Computed values

[PBEsol on r2SCAN geometries] La dissolved interstitially in amorphous silicon nitride SiN:H with 20% H, q = +1 e, averaged over the simulation cells (remark: not checked against measurements; the glass is a bond-switching model; a lower path may be missing; the guest binds to a flaw of the glass in some cells): E_m for migration 10 Å away from the lowest-energy site = 4.95 eV
[r2SCAN+rVV10 on r2SCAN geometries] interstitially incorporated Ru in amorphous HfO₂, q = 0 e, averaged over the simulation cells (remark: not checked against measurements; a learned potential made the glass; a lower path may be missing): E_m for migration 10 Å away from the lowest-energy site = 3.18 eV
[r2SCAN+rVV10 on r2SCAN geometries] interstitially incorporated Ru in amorphous La₂Si₂O₇, q = 0 e, averaged over the simulation cells (remark: not checked against measurements; a learned potential made the glass): E_m for migration 10 Å away from the lowest-energy site = 2.16 eV
[DD-PBE0 on r2SCAN geometries] interstitially incorporated Ru in amorphous HfSiO₄, q = 0 e, averaged over the simulation cells (remark: not checked against measurements; a learned potential made the glass; an electronic state is unsure): E_m for migration 10 Å away from the lowest-energy site = 1.63 eV
[r²SCAN] interstitially incorporated Ru in amorphous Zn₂SiO₄, q = 0 e, averaged over the simulation cells (remark: not checked against measurements; a learned potential made the glass; charge or spin leaves the guest in some cells; an electronic state is unsure; may be too low, as a lower state was found): E_m for migration 10 Å away from the lowest-energy site = 2.75 eV
[DD-PBE0 on r2SCAN geometries] interstitially incorporated Rh in amorphous SiO₂, q = +1 e, averaged over the simulation cells (remark: the same calculation in r2SCAN missed its lab check; a learned potential made the glass): E_m for migration 10 Å away from the lowest-energy site = 0.60 eV
[HSE06 on r2SCAN geometries] H-free amorphous silicon oxycarbide (9% C) with one extra Al atom, q = 0 e, averaged over the simulation cells (remark: not checked against measurements; the glass is a bond-switching model; charge or spin leaves the guest in some cells): E_m for migration 10 Å away from the lowest-energy site = 3.15 eV
[DD-PBE0 on r2SCAN geometries] an extra Al atom in amorphous Na2Si2O5, charge +3, mean over cells (remark: not checked against measurements; a learned potential made the glass; a lower path may be missing): E_m for migration 10 Å away from the lowest-energy site = 4.05 eV
[PBEsol on r2SCAN geometries] interstitially incorporated Cu in amorphous Al₃O₃N, q = +1 e, averaged over the simulation cells (remark: not checked against measurements; a learned potential made the glass): E_m for migration 10 Å away from the lowest-energy site = 2.40 eV
[DD-PBE0 on r2SCAN geometries] interstitially incorporated La in amorphous Si₂N₂O, q = +1 e, averaged over the simulation cells (remark: not checked against measurements; a learned potential made the glass; the guest binds to a flaw of the glass in some cells; a lower path may be missing): E_m for migration 10 Å away from the lowest-energy site = 6.42 eV
[HSE06 on r2SCAN geometries] interstitially incorporated Ru in amorphous Nb₂O₅, q = +3 e, averaged over the simulation cells (remark: not checked against measurements; a learned potential made the glass): E_m for migration 10 Å away from the lowest-energy site = 2.31 eV
[r²SCAN] interstitially incorporated La in amorphous SiO₂, q = +1 e, averaged over the simulation cells (remark: this method missed its lab check; a learned potential made the glass; a lower path may be missing; an electronic state is unsure; a saddle is unconfirmed): E_m for migration 10 Å away from the lowest-energy site = 2.85 eV
[r²SCAN] interstitially incorporated Mg in amorphous LaAlO₃, q = +2 e, averaged over the simulation cells (remark: not checked against measurements; a learned potential made the glass; a lower path may be missing): E_m for migration 10 Å away from the lowest-energy site = 2.87 eV
[r²SCAN] interstitially incorporated Li in amorphous La₂O₃, q = +1 e, averaged over the simulation cells (remark: not checked against measurements; a learned potential made the glass): E_m for migration 10 Å away from the lowest-energy site = 1.76 eV
[PBEsol on r2SCAN geometries] interstitially incorporated Ga in amorphous InGaZnO₄, q = +3 e, averaged over the simulation cells (remark: not checked against measurements; a learned potential made the glass): E_m for migration 10 Å away from the lowest-energy site = 2.62 eV
[PBEsol on r2SCAN geometries] an extra Zn atom in amorphous sp²-bonded BN, charge 0, mean over cells (remark: not checked against measurements; the glass is a bond-switching model; an electronic state is unsure; may be too low, as a lower state was found): E_m for migration 10 Å away from the lowest-energy site = 2.99 eV